formula & space group & method & remark & highest zone-center phonon frequency [cm⁻¹] \\
\hline
CH$_3$Cl & P2$_1$/c, #14 & rev-vdW-DF2 & without LO-TO splitting & 3119 \\
Ba$_2$Ag$_4$InPb$_3$ & P-4m2, #115 & HSE06 & without LO-TO splitting & 129 \\